First-principles data

We ran DD-PBE0 on HSE06 geometries on a vacancy of Ge next to interstitial H in rutile GeO2 (space group P42/mnm) (charge -2, spin 1/2, about Cs symmetry, nucleus: Ge with 6 O at 1.76 to 1.97 Å, 1.91 Å from the atom with the most spin) and found that its ⁷³Ge quadrupolar coupling constant is 30.8 MHz and its spin-up minus spin-down electron count in the atom's Voronoi cell is -0.008 electrons.